At the LAK + Landauer transport level, Ta at the bcc Mo Σ19(116)[1-10] STGB (Mo-site substitution, solute areal density 3.27 nm⁻²) (remark: the same calculation in r2SCAN missed its lab check on pure metals' clean boundaries; may not be converged) shows a change in specific resistance relative to the clean grain boundary of -0.135 fΩ m², a RA product of 0.762 fΩ m², a ⟨R⟩, average electron reflection probability of 47.7 % and a ballistic Landauer conductance per unit area of 0.6259 ×10¹⁵ S/m².
At the r2SCAN + Landauer transport level, O at the (3 -4 0)/(2 -11 10) Σ75 asymmetric GB (52.2°) of fcc Cu (lowest arrangement found, 2.09 solute atoms per nm²) (remark: this method missed its lab check on pure metals' clean boundaries; the solute changed the boundary's structure) shows a change in specific resistance relative to the clean grain boundary of 0.192 fΩ m², a RA product of 0.388 fΩ m², a ⟨R⟩, average electron reflection probability of 31.2 % and a ballistic Landauer conductance per unit area of 0.8035 ×10¹⁵ S/m².
At the PBEsol + Landauer transport level, O_i at the asymmetric 77° GB (9 -5 -4 -3)/(-3 8 -5 -7), hcp Ru (site ranked 2 of 116 by stability with a machine-learned interatomic potential (1 = most stable), 1.09 solute atoms/nm²) (remark: the same calculation in r2SCAN missed its lab check on pure metals' clean boundaries) shows a change in specific resistance relative to the clean grain boundary of 0.049 fΩ m², a RA product of 0.755 fΩ m², an electron reflection coefficient R (mean), (9 -5 -4 -3) side incidence of 52.7 %, an electron reflection coefficient R (mean), (-3 8 -5 -7) side incidence of 56.2 % and a ballistic Landauer conductance per unit area of 0.7215 ×10¹⁵ S/m².